At the transition-state theory on HSE06-D3(BJ)//r2SCAN+rVV10 level, Hf(NO3)4 adsorbed on a full inhibitor layer of acetic acid (bound by AcOH + OH* → C2H3O2* + H2O; 6.7 per nm²) on amorphous HfO2 film surface with an areal OH density of 6.7/nm² (cell footprint 1.19 nm², gas pressure set to 10 Pa) (remark: not checked against measurements; one patch of a glass that a learned potential made; with estimated vibrations) shows a log10 of the equilibrium fractional coverage by the intact molecule, ignoring reactions (250 °C) of -1.1.